Simulation summary

Pca2₁ ZrO2 with 12.5% Ce on the cation sites, (001) growth plane, +2% biaxial strain, disorder represented by a single quasi-random Zr28Ce4O64 supercell; r2SCAN+rVV10; volume per cation 35.83 Å3; average polar distortion amplitude per anion, measured from the fluorite positions 0.241 Å; mean in-plane stress (tensile positive) 7.5 GPa
Te-doped t-Hf0.5Zr0.5O2 (P42/nmc, 6.25% Te on cation sites), fully relaxed Hf15Zr15Te2O64 supercell, one special quasi-random structure; r2SCAN+rVV10; volume per cation 33.85 Å3
t-HfO2:Al (P42/nmc) with 18.8% Al on the cation sublattice and 4.69% charge-compensating V_O on the O sublattice, fully relaxed Hf26Al6O61 supercell, one special quasi-random structure; r2SCAN+rVV10 (remark: the tetragonal cell is distorted, and is tetragonal only on average); volume per cation 32.20 Å3
layered hexagonal phase of AlN with a boron cation fraction of 6.25%, constrained to stay flat, fully relaxed Al45B3N48 supercell, one special quasi-random structure; r2SCAN+rVV10; volume per cation 19.10 Å3; lattice parameter ratio c/a 1.316
magnesium-doped ZrO2 in the polar Pca2_1 phase, Mg on 3.12% of cation sites with compensating V_O on 1.56% of O sites, (001) growth plane, -1% biaxial strain, disorder represented by a single quasi-random Zr31MgO63 supercell; r2SCAN+rVV10; volume per cation 33.43 Å3; average polar distortion amplitude per anion, measured from the fluorite positions 0.282 Å; mean in-plane stress (tensile positive) -4.5 GPa
calcium-doped ZrO2 in the polar Pca2_1 phase, Ca on 3.12% of cation sites with compensating V_O on 1.56% of O sites, (111)-oriented film at +1% epitaxial strain, biaxial, one Zr31CaO63 special quasirandom structure, uniform switching through the Pbcm phase, oxygen ions passing through the cation planes; r2SCAN+rVV10; V‡ per cation site 33.85 Å3; theoretical E_gap (at the transition state) 3.8 eV
O-deficient orthorhombic Pca2_1 Hf0.75Zr0.25O2 with uncompensated vacancies on 3.12% of the O sites, 0 GPa, one Hf24Zr8O62 quasirandom supercell, spatially uniform +P to −P switching, tetragonal pathway; r2SCAN+rVV10; V‡ per cation site 33.24 Å3; theoretical E_gap (at the transition state) 1.6 eV
V,N-codoped polar orthorhombic HfO2 (Pca2₁) with V on 6.25% of cation sites and N on 3.12% of anion sites, fully relaxed Hf30V2O62N2 supercell, one special quasi-random structure; r2SCAN+rVV10; volume per cation 32.99 Å3; average polar distortion amplitude per anion, measured from the fluorite positions 0.271 Å
aluminum-doped HfO2 in the polar Pca2_1 phase, Al on 6.25% of cation sites with compensating V_O on 1.56% of O sites, (111) growth plane, -2% biaxial strain, disorder represented by a single quasi-random Hf30Al2O63 supercell; r2SCAN+rVV10 (remark: the polar phase is strongly distorted); volume per cation 32.57 Å3; average polar distortion amplitude per anion, measured from the fluorite positions 0.182 Å; mean in-plane stress (tensile positive) -4.7 GPa
rock salt AlN with compensating vacancies on 4.17% of the cation sites and compensating vacancies on 4.17% of the N sites, unstrained Al46N46 supercell; r2SCAN+rVV10; volume per cation 16.57 Å3
wurtzite ZnO with Mg on 50% of the cation sites, (0001) film at +2% biaxial strain, one quasi-random Zn24Mg24O48 cell, lowest unconstrained path found for polarization reversal in 48 formula units; r2SCAN+rVV10; V‡ per cation site 23.56 Å3; c/a ratio at the transition state 1.497; theoretical E_gap (at the transition state) 2.5 eV
boron-doped wurtzite AlN (16.7% of cation sites), (0001) growth plane, +3% biaxial strain, disorder represented by a single quasi-random Al40B8N48 supercell; r2SCAN+rVV10; volume per cation 19.92 Å3; lattice parameter ratio c/a 1.531; average internal parameter u 0.3856; mean in-plane stress (tensile positive) 10.7 GPa